DFT results

Formula	Space group	System	Functional	Calculated band gap E_g [eV]
MgPt8	I4/mmm	(110) surface, 17.6 Å film	DFT (PBEsol)	0.00
CaHgSn (101̄0) surface	P6₃mc	16.6 Å thick film	DFT (PBEsol)	0.00